First-principles data

When ordered CuTe0.5Se0.5 (P21, no. 4) is calculated with r2SCAN+rVV10, the bulk modulus is 51 GPa. When KGa(CO3)2 (R-3) is calculated with r²SCAN, the bulk modulus is 66 GPa. When PaNiSi (P63/mmc, no. 194) is calculated with r²SCAN, the bulk modulus is 149 GPa. We ran GGA-PBE on A15 Ta3Au (Pm-3n) and found that its bulk modulus is 200 GPa.